Computed values

HfV$_{2}$SSe$_{5}$ [P3m1]
functional: r²SCAN+D3(BJ)
E$_{f}$: -1.09 eV per atom

ZnIn2Te4 [R3m]
functional: rVV10
E$_{f}$: -0.26 eV per atom

MoNi$_{3}$ [Pm$\bar{3}$n]
functional: rev-vdW-DF2
E$_{f}$: -0.06 eV per atom

Mo$_{2}$S$_{2}$SeTe [P3m1]
functional: TM
remark: doubtful: it includes the strain energy of another functional's geometry
E$_{f}$: -0.52 eV per atom

NaBr$_{3}$ [P$\bar{1}$]
functional: r²SCAN+SOC
E$_{f}$: -1.01 eV per atom

ScVB$_{4}$ [P6/mmm]
functional: PET-OMAD-S (machine-learned potential)
E$_{f}$: -0.87 eV per atom

ScHf$_{3}$Zr$_{2}$ [P$\bar{6}$2m]
functional: r²SCAN
E$_{f}$: -0.02 eV per atom

Ag2MgSiTe4 [I-42m]
functional: PBEsol
E$_{f}$: -0.22 eV per atom

AgGa$_{2}$BiTe$_{2}$ [I$\bar{4}$m2]
functional: r²SCAN
E$_{f}$: -0.20 eV per atom

LuSeF [P4/nmm]
functional: rev-vdW-DF2
E$_{f}$: -2.83 eV per atom

MgBeZn2Se4 [R3m]
functional: r²SCAN
E$_{f}$: -0.97 eV per atom

rubidium potassium lanthanum iodide (RbK2LaI6) [#146]
functional: rSCAN
remark: doubtful: it includes the strain energy of another functional's geometry
E$_{f}$: -1.86 eV per atom

Sc$_{3}$S [Cmcm]
functional: LDA
E$_{f}$: -1.07 eV per atom

Rb5ClI4 [Immm]
functional: rev-vdW-DF2
E$_{f}$: -1.83 eV per atom

Zr4NiCu [I422]
functional: HSE06
E$_{f}$: -0.15 eV per atom

Lu$_{2}$SiSe [P4/mmm]
functional: PBEsol
E$_{f}$: -1.24 eV per atom